Computed values

Crystal & Symmetry & System & Theory & Remark & Result & expt. \\
\hline
Au$_2$PtLu$_3$ & P4/mmm, tetragonal & - & GGA-PBEsol & - & average DOS within approximately ±0.2 eV of the Fermi level 0.532 states/eV per atom & - \\
ordered Hf$_{0.5}$Ti$_{1.5}$N & P4mm, tetragonal & - & r2SCAN meta-GGA & - & lattice parameter a 3.125 Å; cell length c 8.000 Å; ρ$_{calc}$ 7.439 g/cc; average nearest-neighbor distance 2.092 Å; minimum first-shell coordination distance d$_{min}$ of Ti 2.011 Å; d$_{max}$ from Ti to its first coordination shell 2.212 Å & - \\
Al$_5$GaP$_4$As$_2$ & Cm, monoclinic & +2% biaxial strain in the (001) plane, other dimensions held & GGA-PBEsol & - & theoretical band gap 1.37 eV & - \\
In$_6$AuNiCoPd & Pm, monoclinic & +1.5% biaxial strain in the (001) plane & TM & - & average DOS within approximately ±0.2 eV of the Fermi level 0.359 states/eV per atom & - \\
CSi$_3$ & P$\bar{4}$m2, tetragonal & - & DFT-LDA & - & average DOS within approximately ±0.2 eV of the Fermi level 0.060 states/eV per atom & - \\
GaB$_3$NP$_3$ & Pm, monoclinic & - & HSE06 hybrid DFT & - & average DOS within approximately ±0.2 eV of the Fermi level 0.019 states/eV per atom & - \\
Hf$_3$VSc$_3$N$_8$ & R$\bar{3}$m, rhombohedral & - & MACE-MPA-0 (machine-learned potential) & - & cell volume per atom 11.7 A^3/atom & - \\
Rh$_8$V & I4/mmm, tetragonal & - & GGA-PBEsol & without LO-TO splitting & highest optical phonon frequency at Γ 250 1/cm & - \\
BaCrS2 & P4/nmm & +3% biaxial strain in the (001) plane, other dimensions held & TM & - & theoretical band gap 0.00 eV & - \\
BiCoTi & F$\bar{4}$3m, cubic & - & DFT-LDA & - & formation enthalpy -0.44 eV per atom & - \\
SnV & I4/mmm, tetragonal & - & r2SCAN meta-GGA & - & average DOS within approximately ±0.2 eV of the Fermi level 0.764 states/eV per atom; ⟨v$_F$⟩ 3.100 10⁵ m/s & - \\
Li$_3$PO$_4$ & P$\bar{4}$3m, cubic & - & GGA-PBEsol & - & threshold energy for strong absorption (10 per micrometer) 6.832 eV; spectral reflectance at 589 nm 6.233 %; real part of the complex refractive index at 589 nm 1.665; extinction coefficient κ (λ = 589 nm) 0.000; real part of the complex refractive index at 193 nm 2.010; extinction coefficient κ (λ = 193 nm) 0.019 & Li3PO4 (phase not stated): refractive index 1.555 (at 589 nm, middle principal value) \\
ZrCuLa$_3$S$_7$ & P6$_3$, hexagonal & - & HISS & - & theoretical E$_g$ (direct) 3.318 eV; hole conductivity effective mass (directional harmonic mean) 1.135 m₀ & - \\
Pd3Au2In2 & C2/m & - & r2SCAN meta-GGA & - & theoretical band gap 0.00 eV & - \\
MoTi$_5$Si$_2$ & P$\bar{4}$m2, tetragonal & - & PET-OMat-S (machine-learned potential) & without LO-TO splitting & highest optical phonon frequency at Γ 324 1/cm & - \\
Sc2PdCu & Fm-3m & - & WC & - & average DOS within approximately ±0.2 eV of the Fermi level 0.745 states/eV per atom; ⟨v$_F$⟩ 4.849 10⁵ m/s & - \\
Ti2MoGe6 & C222 & -0.5% biaxial strain in the (001) plane & SevenNet-l3i5 (machine-learned potential) & - & cell volume per atom 15.9 A^3/atom & - \\
SiCP$_2$ & Pmn2$_1$, orthorhombic & - & rev-vdW-DF2 & - & formation enthalpy 0.37 eV per atom & - \\
SnCoFeCuGe & Pmma, orthorhombic & spins parallel & GGA-PBEsol & - & cell volume per atom 13.8 A^3/atom & - \\
PdFeCo6 & Cmmm & - & GGA-PBEsol & - & ρ$_{calc}$ 9.626 g/cc; average nearest-neighbor distance 2.451 Å; lattice parameter a 5.063 Å; unit-cell parameter b 13.92 Å; cell length c 2.525 Å; average nearest-neighbor distance at the 12-coordinate Pd site 2.565 Å & - \\
Ta3Nb3Pt2 & Pmm2 & - & r2SCAN meta-GGA & - & cell volume per atom 17.3 A^3/atom & - \\
Pt5AgSe & P4/mmm & - & HISS & - & average DOS within approximately ±0.2 eV of the Fermi level 0.379 states/eV per atom & - \\
Al$_2$RhNi & Fm$\bar{3}$m, cubic & - & RPA@PBEsol & doubtful: it includes the strain energy of another functional's geometry & formation enthalpy -0.79 eV per atom & - \\
BaSr2Ti3O9 & P-3m1 & - & HSE06 hybrid DFT & - & theoretical band gap 3.26 eV & - \\